Computed values

[DFT (PBEsol)] MoCrRu4ZnAl in P4/mmm, tetragonal: shear modulus = 115 GPa, Young's modulus = 300 GPa
[DFT (r2SCAN)] Nb2HgZn2Al2Si2 in Cmcm, orthorhombic: formation energy = -0.27 eV/atom